Computed values

Compound  Symmetry  Case  Theory  Remark  Result
gas-phase dissociative electron attachment e⁻ + SnHMe3 → SnHMe2⁻ + CH3  -  -  r2SCAN-D4//ωB97X-D3(BJ)  not checked against measurements  thermochemical onset at 0 K 1.12 eV
TiBr₄* + Al* → TiBr₃* + AlBr* on Al-terminated Al₃Ti(110)  -  -  harmonic transition-state theory on r2SCAN+rVV10//rev-vdW-DF2  the same calculation in rev-vdW-DF2 missed its lab check on barriers; may include the slab's own magnetism; the program warned about an electronic state  common logarithm of the rate constant of the forward reaction in s⁻¹ per site, at 200 °C and unit coverages 6.8; common logarithm of the rate constant of the forward reaction in s⁻¹ per site, at 300 °C and unit coverages 7.9; common logarithm of the rate constant of the forward reaction in s⁻¹ per site, at 400 °C and unit coverages 8.7; log10 of the reverse rate constant in s⁻¹ at 300 °C, per site at unit coverages 5.8
a-InGaZnO (In:Ga:Zn = 3:1:1)  -  O atom (bonded to 2 In, 1 Ga and 1 Zn; 3.16 Å from the defect) at interstitial H (charge +1; as a hydroxyl; nearest metals Zn at 2.4 Å, In at 2.6 Å, Ga at 2.7 Å, In at 3.1 Å and In at 3.1 Å)  HSE06 on r2SCAN geometries  such values missed their lab check; a learned potential made the glass  C_Q (e²qQ/h) of ¹⁷O -2.66 MHz
a-InGaZnO (In:Ga:Zn = 3:1:2)  -  O atom (bonded to 2 In and 1 Ga; 2.95 Å from the defect) at an O vacancy (charge +2; the missing O was bonded to 4 In; nearest metals In at 2.0 Å, In at 2.3 Å, In at 2.4 Å, In at 2.4 Å and Ga at 3.3 Å)  LAK on r2SCAN geometries  such values missed their lab check; a learned potential made the glass; includes a lasting rearrangement of the glass  C_Q (e²qQ/h) of ¹⁷O 5.81 MHz
silanol-terminated SiO₂ (α-cristobalite, (101) face) with 4.9 single ≡Si–OH sites per nm²  -  surface O atom (bonded to H, and to C of the adsorbate; accepting an H bond from O, donating an H bond to O; 1.0 Å above the adsorbate-free surface's top heavy atom) beside reacted HCHO (turned into CH3O2 (with OH from the slab, on Si)), adsorbed at an areal density of 0.61/nm²  r2SCAN+rVV10  other products may be lower  O-H bond distance 0.97 Å; surface–adsorbate O–C bond length 1.40 Å; d(H···O) of the donated H-bond 1.86 Å; r(H···A) as hydrogen-bond acceptor from O–H 1.83 Å
Co(iPr-dad)2 adsorbed on Si-terminated CoSi2(111)  -  iPr-dad: 1,4-diisopropyl-1,4-diazabutadiene  RPBE//rev-vdW-DF2  the same calculation in rev-vdW-DF2 missed its lab check  chemisorption or physisorption energy (negative if bound) 0.40 eV; E_form using solid Co and CH₄, NH₃ and H₂ gases as references 20.03 eV
TiN  Fm3̄m, cubic  migration of the hydrogen interstitial, without tunneling correction, p(H₂) = 1 bar, dilute limit assumed, compound formation ignored  r2SCAN + harmonic transition-state theory  not checked against measurements  common logarithm of the permeability coefficient in atoms per metre per second at 100 °C -19.7; common logarithm of the permeability coefficient in atoms per metre per second at 400 °C -2.4; common logarithm of the permeability coefficient in atoms per metre per second at 800 °C 5.7
Co  P6₃/mmc, hexagonal  random distribution of interstitial hydrogen, c = 12.0/100 per lattice site, FM starting guess  DFT (PBEsol)  -  root-mean-square displacement of atoms from their ideal lattice positions 0.03 Å; largest principal strain against the perfect crystal at equal volume (in any cell, uncertain by up to 2 points) 0.2 %; average number of cobalt atoms coordinating an interstitial 6